Computed values

A surface Ru atom (bonded to 6 Al and 4 Ru, and to F and Ta of the adsorbate; 0.1 Å above the adsorbate-free surface's top heavy atom; one of 2 alike) beside intact adsorbed TaF5 on bare RuAl(110) (coverage 1.00 per nm²) was studied in r2SCAN on r2SCAN+rVV10 geometries, where its Bader charge of Ru (ground state) equals -1.64 e and its Bader charge of Ru (with the core hole, counting its charge) equals -1.48 e.
A surface O atom (bonded to H and Si, and to Ru of the adsorbate; 0.1 Å above the adsorbate-free surface's top heavy atom) beside the adsorbed product of the step O-Ru(C5H5)* + N2H4 → O-Ru(NHNH2)* + CpH (earlier: RuCp2 binds at O-H and loses Cp as CpH) on silanol-terminated SiO2 (α-cristobalite, (101) face) with 4.9 single ≡Si–OH sites per nm² (adsorption density 0.61 nm⁻²) was studied in r2SCAN ΔSCF on r2SCAN+rVV10 geometries (remark: its lab check passed, but had no case like this; the product may have lower forms), where its core-level O 1s binding energy (from the vacuum level of the adsorbate-free surface, calibrated to one measured line) equals 539.76 eV, its core-level O 1s binding-energy shift (relative to the substrate's own line) equals 1.78 eV, its initial-state part of the O 1s shift (relative to the substrate's own line) equals 1.55 eV and its final-state (screening) part of the O 1s shift (relative to the substrate's own line) equals 0.23 eV.
The reaction PH3(g) → PH2* + H* (dissociative adsorption) at the two atoms of one dimer (bare Si and bare Si) on bare Si(001)-2×1 surface with one As atom buried just below the reaction site (2.36 nm² supercell) was studied in RPBE//r2SCAN+rVV10 (remark: not checked against measurements), where its adsorption energy before reaction (negative if bound) equals -0.66 eV.
AlMe2Cl adsorbed on GaAs(100)-(2×2), ending in As dimers with one H each (molecular adsorption, coverage 0.78 nm⁻²) was studied in rev-vdW-DF2//r2SCAN+rVV10 (remark: not checked against measurements; counts from the monomer, though the vapour can be largely dimers), where its adsorption energy (negative if bound) equals -0.97 eV.
The reaction O-H* + AlMe2Cl → O-AlMeCl* + CH4 (first ligand exchange) on hydroxylated monoclinic HfO2(-111), with 2.3 terminal OH and 2.3 bridging OH per nm² (cell area 1.31 nm²) was studied in rev-vdW-DF2//r2SCAN+rVV10 (remark: not checked against measurements), where its adsorption energy before reaction (negative if bound) equals -2.20 eV, its reaction energy (from the separated reactants to the separated products) equals -3.17 eV, its reaction energy (from the separated reactants to the separated products, at the best site found) equals -3.42 eV, its reaction energy (from the separated reactants to the adsorbed products, before desorption) equals -3.26 eV and its desorption energy of the gaseous product equals 0.09 eV.
H-terminated Si(100)-(2×1), one H per dimer atom, after substituting Br for 5.1 H per nm² (1.18 nm² supercell) was studied in r2SCAN+rVV10, where its mean Bader charge before the modification (surface Si bonded to 1 Br of the added atoms) equals 0.68 e, its mean Bader charge after the modification (surface Si bonded to 1 Br of the added atoms) equals 0.61 e, its mean length of the intact back bonds to Si before the modification (surface Si bonded to 1 Br of the added atoms) equals 2.373 Å and its mean length of the intact back bonds to Si after the modification (surface Si bonded to 1 Br of the added atoms) equals 2.376 Å.
Within r²SCAN, Ti at the coincidence interface of Cu(111) with β-Si3N4(0001) (substituting on the most open Cu site, one solute atom per 0.50 nm², matched at 9:1 surface cells, rotated by 0°, Si3N4 strained by -0.3% and -0.3%) (remark: not checked against measurements; an idealized interface, with no sites tried inside the Si3N4; the solute relaxes over 1 Å off that site) is found to have a segregation energy from a substitutional site in bulk Cu (negative if bound) of -0.17 eV.
An In atom (bonded to 5 O; 2.78 Å from the defect) at an O vacancy (charge +2; the missing O was bonded to 2 In, 1 Ga and 1 Zn; nearest metals Ga at 2.1 Å, In at 2.4 Å, Zn at 2.6 Å, In at 2.8 Å and Zn at 3.2 Å) in amorphous InGaZnO4 (a-InGaZnO4) was studied in LAK on r2SCAN geometries (remark: such values missed their lab check, which had only other elements; a learned potential made the glass; includes a lasting rearrangement of the glass), where its quadrupole coupling C_Q of ¹¹⁵In equals 361 MHz.
Within r²SCAN, tantalum [Im-3m, No. 229] (under uniaxial tension along [210], all other stress components relaxed) is found to have a strain energy (at 1% tensile strain) of 0.9 meV/atom, a strain energy (at 2.5% tensile strain) of 5.6 meV/atom, a strain energy (at 5% tensile strain) of 22.3 meV/atom, a strain energy (at 7.5% tensile strain) of 47.6 meV/atom, a strain energy (at 10% tensile strain) of 78.7 meV/atom and a strain energy (at 12.5% tensile strain) of 113.0 meV/atom.
Within ωB97M-V//ωB97X-D3(BJ), dissociative electron attachment to gas-phase PbOCl2 yielding PbOCl⁻ + Cl (remark: not checked against measurements) is found to have a thermochemical threshold energy at 0 K of -1.42 eV.
Within r²SCAN, Ti on In's site with added H near the interface of amorphous HfO2 on amorphous In3GaZn2O8 (3.1 Å into the amorphous In3GaZn2O8 from interface 1) (remark: one site in one model; this method missed its lab check) is found to have a O-H bond length (charge state +2) of 0.979 Å, a harmonic O-H stretch wavenumber (charge state +2) of 3471 cm-1, an anharmonic O-H stretch wavenumber (charge state +2) of 3223 cm-1, a harmonic O-D stretch wavenumber (charge state +2) of 2527 cm-1 and an anharmonic O-D stretch wavenumber (charge state +2) of 2396 cm-1.
Within RPBE//r2SCAN+rVV10, the etch step (*Si)2(*SiH)Ge(OH) + H2O(g) → (*Si)2Ge(OH)2 + *SiH2 (H2O breaking the Ge-Si dimer bond) on Si0.5Ge0.5(100)-(2×1), with one H on each dimer atom (at the Ge that starts bonded to O at 1.81, Si at 2.40, Si at 2.42 and Si at 2.46 Å, whose 2.46 Å bond breaks, 1.22 nm² cell) (remark: not checked against measurements; one random arrangement of the alloy) is found to have an adsorption energy before reaction (negative if bound) of -0.06 eV and a reaction energy (from the separated reactants to the product) of 0.28 eV.